DFT results

According to HSE06, the (100) surface of LuFe4Ge2 (P42/mnm) (7.0 Å film) (remark: doubtful: it includes the strain energy of another functional's geometry) has a surface energy of 1.78 J/m².